Computed values

At the MACE-MPA-0 (machine-learned potential) level, rhombohedral Ca1 I6 K1 Na1 Sr1 [R3] (remark: without LO-TO splitting) shows a highest Γ-point phonon frequency of 148 cm⁻¹.

According to HSE, MgAg2SnSe4 [I-4] has a calculated bandgap energy of 1.35 eV.

According to PET-OMAD-S (machine-learned potential), orthorhombic Mo1 O8 Ta2 [Cmmm] has a bulk modulus K of 221 GPa.

According to LDA, trigonal Al1 Fe1 H6 K1 [P312] (constrained to the KOsAlH<sub>6</sub> lattice) has a calculated bandgap energy of 0.90 eV.

At the LDA level, Cu6SnWSe8 [F-43m] (remark: doubtful: the gap is so narrow that the bands may be crossed or inverted) shows a calculated bandgap energy of 0.02 eV.

At the mBJ level, Pb3Zn2CdS3Se3 [Cm] shows a direction-averaged hole mass m<sub>h</sub> (harmonic mean) of 0.929 m₀.

At the GGA-PBEsol level, MnInAl2 [I4/mmm] shows a cell volume per atom of 15.6 Å^3/atom.

According to r2SCAN+D4, monoclinic C<sub>6</sub>H<sub>4</sub>N<sub>2</sub>O [P2<sub>1</sub>/c] (external pressure of 1 GPa) (remark: doubtful) has a m<sub>e</sub>* of 6.08 m₀.

According to GGA-PBEsol, cubic Ba1 Mn1 O6 Sb1 Sr1 [F-43m] has a formation energy from the elements of -2.23 eV/atom.

At the HSE12s level, triclinic C<sub>16</sub>H<sub>10</sub>CdN<sub>4</sub>O<sub>2</sub> [P-1] (remark: doubtful) shows a m<sub>e</sub>* of 6.67 m₀.

At the r²SCAN level, monoclinic Ba2 La1 O6 Ta1 [P2<sub>1</sub>/c] shows a length of lattice vector a of 6.159 angstrom, a b-axis lattice constant of 6.099 angstrom, a lattice parameter c of 10.54 angstrom, a crystal density of 7.084 g/cm³, a mean nearest-neighbor separation of 2.182 angstrom and a cell angle beta (conventional cell) of 125.2 degrees.

At the LDA (VWN) level, trigonal As2 Pb2 Sr1 [P-3m1] (constrained to the SrCa<sub>2</sub>As<sub>2</sub> lattice) shows a N(E) within ~0.2 eV of E<sub>F</sub> of 0.344 states/eV per atom.